DFT results

silylation channel of the gas-phase Ta(CH3)3Cl2 + Si2H6 reaction leading to Ta(SiH3)(CH3)3Cl + SiH3Cl by transition-state theory with Eckart tunneling on PW6B95-D3(BJ)//ωB97X-D3(BJ) (remark: not checked against measurements) => log10 rate constant (cm3 molecule-1 s-1, 100 °C, high-P limit) -38.0, log10 rate constant (cm3 molecule-1 s-1, 200 °C, high-P limit) -33.2, log10 rate constant (cm3 molecule-1 s-1, 300 °C, high-P limit) -30.1, log10 rate constant (cm3 molecule-1 s-1, 400 °C, high-P limit) -27.9
gaseous allyl⁻, singlet, anion of: allyl radical by ωB97X-D3(BJ) => net Hirshfeld charge on each CH2 fragment -0.41 e, net charge on the CH group from Hirshfeld population analysis -0.17 e
heavily doped InGaZnO4 (R3m) in which 3.1×10²¹ germanium atoms per cm³ replace 25% of the zinc atoms, ordered uncharged dopants in a crystal with separate gallium and zinc layers, r2SCAN-optimized lattice of the undoped material, spin-orbit effects ignored by LAK on r2SCAN geometries (remark: not checked against measurements; the Fermi level is uncertain) => Fermi level relative to the conduction band minimum 2.615 eV
silicon-I, interstitial Cl atom adjacent to Sb at a substitutional site (Cl(i)–Sb(Si)), spin magnetic moments of 1 and 0 μB in charge states +1 and 0, respectively, metastable in charge state 0 by r2SCAN + one-dimensional multiphonon theory with HSE06 coupling (remark: one charge is never the lowest (negative U); the pair isn't bound at some charges; one vibration describes it poorly; from an extrapolated curve; other routes probably dominate; near or past the s-wave limit, so it only shows fast capture; such values missed their lab check badly, and real capture can be far faster) => electron capture cross section by direct multiphonon emission at 300 K for the defect in charge state +1 2.5e-13 cm²
gas-phase electron-impact dissociative ionization AlH2 + e⁻ → H⁺ + AlH + 2e⁻ by r2SCAN-D4//ωB97X-D3(BJ) (remark: not checked against measurements) => thermodynamic energy threshold E_thr at 0 K 15.92 eV
(100)-(2×1) Si0.5Ge0.5 with a single H on each dimer atom, after trading 0.8 H per nm² for F, reaction H(surface) + HF(g) → F(surface) + H2(g), in-plane supercell area: 1.23 nm2 by (RPA+rSE)@PBEsol//r2SCAN+rVV10 (remark: r2SCAN+rVV10 missed its lab check on metals; one random arrangement of the alloy) => coverage-averaged reaction energy, 0 → this coverage -1.15 eV
bare Ru(0001), bis(ethylbenzene)molybdenum adsorbed, 1.01 nm² cell by transition-state theory on r2SCAN+rVV10 (remark: a structure isn't fully relaxed; crowded by its periodic images; the adsorbed molecule has a nearly broken bond) => Arrhenius activation energy for molecular desorption (250 °C) 3.53 eV, log₁₀ of the Arrhenius prefactor for desorption of the intact molecule, in s⁻¹, at 250 °C 18.6, log10(k_des/s⁻¹) for molecular desorption at 150 °C -23.6, log10(k_des/s⁻¹) for molecular desorption at 250 °C -15.5, log10(k_des/s⁻¹) for molecular desorption at 350 °C -10.0, log10(k_des/s⁻¹) for molecular desorption at 450 °C -6.1
one Ti atom on a perfect, vacancy-free 1T-ZrS2 ML sheet (freestanding) by rev-vdW-DF2 on r2SCAN+rVV10 geometries (remark: not checked against measurements; assumes that the spin changes freely) => energy barrier for passing through the monolayer from the landing site 2.46 eV
SiHF(ads) → SiH(ads) + F(ads) on Si-terminated Mo5Si3(110) by rev-vdW-DF2 (remark: not checked against measurements) => reaction energy relative to isolated adsorbed species, without coadsorbate interactions 0.30 eV
reactant complex of the gas-phase abstraction Ru(C2H5)Cp(CO)2 + CH3 → Ru(C2H4)Cp(CO)2 + CH4, in the doublet electronic state by ωB97X-D3(BJ) => C-H internuclear distance for the bond broken in going from reactants to products 1.10 Å, Mayer bond order of the C–H bond broken in the reaction 0.97, r_C–H (bond formed during the reaction) 4.11 Å, Mayer bond order of the C–H bond formed in the reaction 0.00
a-In–Ga–Zn–O with cation ratio In:Ga:Zn = 2:1:1, O atom (bonded to 2 In, 1 Ga and 1 Zn; 3.46 Å from the defect) at an O vacancy holding one H (charge +1; as H on metal; the missing O was bonded to 3 In and 1 Zn; nearest metals In at 1.9 Å, In at 2.2 Å, In at 2.3 Å, Ga at 3.5 Å and Zn at 3.5 Å) by r2SCAN (remark: not checked against measurements; a learned potential made the glass; includes a lasting rearrangement of the glass; without the cell's charged background, about 0.2 eV higher per unit of positive charge; with the core hole its sign may differ) => initial-state O 1s core-level shift (CLS) from the mean O binding energy in the defect-free film 0.56 eV, initial-state O 1s core-level shift (CLS) from the same atom's binding energy in the pristine structure -0.04 eV
the reaction Mo(CH2CHCHCH2)2* + O* → Mo(CH2CHCHCH2)(CH2CHCCH2)* + OH* on Mo(110) by harmonic transition-state theory on r2SCAN+rVV10//rev-vdW-DF2 (remark: the same calculation in rev-vdW-DF2 missed its lab check on barriers; the barrier may be far too high, as the path may not begin at the reactant's lowest pose) => common logarithm of the rate constant of the forward reaction in s⁻¹ per site, at 200 °C and unit coverages -5.7, common logarithm of the rate constant of the forward reaction in s⁻¹ per site, at 300 °C and unit coverages -2.3, common logarithm of the rate constant of the forward reaction in s⁻¹ per site, at 400 °C and unit coverages 0.0, log₁₀(k_−1/s⁻¹), reverse step, per site with θ = 1 for each reacting adsorbate, T = 300 °C 4.6
(116)[1-10] symmetric tilt grain boundary in C11b MoSi2 by r2SCAN + Landauer transport (remark: this method missed its lab check on pure metals' clean boundaries; sensitive to the cell, as the crystal has few channels; may not be converged) => RA 3.96 fΩ m², mean electron reflection probability 35.0 %, G/A (Landauer) 0.08827 ×10¹⁵ S/m²
(Sc, Ta) co-doped monoclinic HfO2 (P21/c) with 3.12% Sc and 3.12% Ta on the cation sites, fully relaxed Hf30ScTaO64 supercell, one special quasi-random structure by PBEsol (remark: not checked against measurements) => ΔE relative to the polar Pca2_1 phase -61.5 meV per formula unit
tetragonal PbTiO3 (P4mm), P on Ti's site by DD-RSH-CAM (remark: this method missed its lab check) => ε(0/+) − E_v 2.72 eV, E_c − ε(0/+) 1.16 eV, ε(−/0) − E_v 3.58 eV, E_c − ε(−/0) 0.30 eV
m-HfO2 (-111) slab in vacuum (P21/c, 6 cation layers), 2×1 cell, bare, doped with 2 Al for Hf and 1 O vacancy per 87 Å² cell, dopants in the second cation layer by one-shot HSE06 on r2SCAN+rVV10 orbitals and geometries (remark: not checked against measurements) => reaction energy for Al doping from corundum with monoclinic HfO2 as the by-product 1.366 eV per Al
gas-phase dissociative electron attachment e⁻ + MeSO3H → CH3SO2 + OH⁻, parent molecule: methanesulfonic acid by ωB97M-V//ωB97X-D3(BJ) (remark: not checked against measurements) => thermodynamic energy threshold E_thr at 0 K 2.05 eV
alpha-quartz silicon dioxide (#154), vacant O site adjacent to Zr at the Si position (Va(O)–Zr(Si)), charge +2, atom: O with 1 Si at 1.62 Å and 1 Zr at 1.94 Å, 1.9 Å from the defect by r2SCAN => ground-state Bader charge of O -1.38 e, defect-induced change in the Bader charge on oxygen 0.24 e
Y2CoGa8 (P4/mmm), r2SCAN structure by r2SCAN with spin–orbit coupling => mean Fermi velocity v_F 7.56 ×10⁵ m/s
w-aluminum nitride, O at the N position (O(N)) by r2SCAN with HSE06 band edges (remark: a charge may not be stable; a further charge may be stable; this method missed its lab check) => highest stable charge q 1 e, lowest thermodynamically stable charge state -1 e
shorted SrMoO3(001)/PbZr0.5Ti0.5O3(001)/SrMoO3(001) MFM stack (tetragonal P4mm ferroelectric, MoO2 electrode termination), 17 cation planes thick, ending in PbO, ordered alloy, cubic perovskite SrMoO3 strained to fit the film, abrupt single-domain model by spin-polarized r2SCAN+rVV10 on geometries relaxed without spin (remark: the same calculation in r2SCAN+rVV10 missed its lab check; sensitive to spin; carriers spilled into the film in r2SCAN+rVV10, so barriers and fields reflect a pinned band edge, not the interface; includes any change in the interface's bonding) => electron barrier with polarization pointing away from the electrode minus that with it pointing toward the electrode 1.41 eV
a-In–Ga–Zn–O with cation ratio In:Ga:Zn = 1:1:4, In atom (with a share of the trapped electrons; neighbours O at 2.14 and 2.20 Å; nearest metal Zn at 2.62 Å; 3.81 Å from the defect) at an O vacancy holding one H (charge -1; as H on metal; the missing O was bonded to 1 Ga and 2 Zn; nearest metals Ga at 1.9 Å, Zn at 2.0 Å, Zn at 2.5 Å, Zn at 3.5 Å and Zn at 3.6 Å) by HSE06 ΔSCF on r2SCAN geometries (remark: not checked against measurements; a learned potential made the glass; metals trap two of the electrons, and in HSE06 such forms are almost never as stable as charge +1; includes a lasting rearrangement of the glass; without the cell's charged background, about 0.2 eV higher per unit of positive charge) => In 3d binding energy relative to the average for indium in the defect-free film -0.02 eV
gaseous NbCl4(NCO)⁺, doublet, cation of: tetrachloro(isocyanato)niobium by ωB97X-D3(BJ) => largest ∠Cl–Nb–N 106 degrees
a-In–Ga–Zn–O with cation ratio In:Ga:Zn = 1:1:2, In atom (bonded to 5 O at 2.06 to 2.27 Å), pristine, quenched model 2 by r2SCAN (remark: such values missed their lab check, which had only other elements; a learned potential made the glass) => ¹¹⁵In NMR quadrupolar coupling parameter C_Q -150 MHz, electric field gradient asymmetry parameter 0.12